{"formula": "LaPdAs", "sg": "I41md", "xc": "rev-vdW-DF2", "electronic DOS in a window of about ±0.2 eV centered on the Fermi energy [states/eV per atom]": 0.478}